Calculated properties

We ran ωB97X-D3(BJ) on the addition channel of the gas-phase WOF4 + SiH4 reaction leading to W(SiH3)(OH)F4 and found that its H-Si distance (broken bond, in the product) is 3.78 Å, its H-Si Mayer bond order (broken bond, in the product) is 0.00, its W-Si distance (new bond in the product) is 2.56 Å, its W-Si Mayer bond order (new bond in the product) is 0.97, its H-O distance (new bond in the product) is 0.97 Å and its H-O Mayer bond order (new bond in the product) is 0.93. We ran ωB97X-D3(BJ) on the transition state of the gas-phase addition MoOF4 + SiH4 → Mo(SiH3)(OH)F4 (singlet path) and found that its H-Si distance (breaking bond) is 1.92 Å, its H-Si Mayer bond order (breaking bond) is 0.26, its Mo-Si distance (forming bond) is 2.72 Å, its Mo-Si Mayer bond order (forming bond) is 0.73, its H-O distance (forming bond) is 1.22 Å and its H-O Mayer bond order (forming bond) is 0.44. We ran ωB97X-D3(BJ) on the gas-phase reaction CoCp(CO) + SiH(OSiH3)3 → CoH(Si(OSiH3)3)Cp(CO) (second reactant: a molecular model of a hydride; surface modeled: silica) (remark: the bond is only partly broken in the product) and found that its H-Si distance (broken bond, in the product) is 1.95 Å, its H-Si Mayer bond order (broken bond, in the product) is 0.26, its Co-H distance (new bond in the product) is 1.47 Å, its Co-H Mayer bond order (new bond in the product) is 0.65, its Co-Si distance (new bond in the product) is 2.17 Å and its Co-Si Mayer bond order (new bond in the product) is 0.78. When the pre-reaction complex of the gas-phase reaction MoOF4 + SiH(OSiH3)3 → Mo(Si(OSiH3)3)(OH)F4 (singlet; second reactant: a molecular model of a hydride; surface modeled: silica) is calculated with ωB97X-D3(BJ), the H-Si distance (bond that the reaction breaks) is 1.46 Å, the H-Si Mayer bond order (bond that the reaction breaks) is 0.99, the Mo-Si distance (bond that the reaction forms) is 3.52 Å, the Mo-Si Mayer bond order (bond that the reaction forms) is 0.00, the H-O distance (bond that the reaction forms) is 4.78 Å and the H-O Mayer bond order (bond that the reaction forms) is 0.00.